Simulation summary

| Compound | Symmetry | measured | Method | Least direct gap by evGW0 [eV] |
|---|---|---|---|---|
| Ruddlesden-Popper caesium tetrachlorocadmate | - | - | evGW0 from r2SCAN | 6.80 |
| Ca3NF3 | No. 221 | - | evGW0 from r2SCAN | 4.60 |
| rock-salt SrO | Fm-3m | smallest direct gap = 5.79 eV (NaCl structure, 2 K, at X) | evGW0 from r2SCAN | 6.00 |
| corundum-type dirhodium trioxide | - | Rh2O3 (III, Pbca): band gap = 1.2 eV | evGW0 from r2SCAN | 1.93 |
| vacancy-ordered double perovskite potassium hexachlorotitanate(IV) | - | - | evGW0 from PBE | 5.36 |
| Ba(BrO3)2·H2O | No. 15 | - | evGW0 from r2SCAN | 8.11 |
| scandium oxide fluoride | No. 29 | - | evGW0 from r2SCAN | 8.02 |
| sodium yttrium oxide | No. 166 | - | evGW0 from r2SCAN | 7.17 |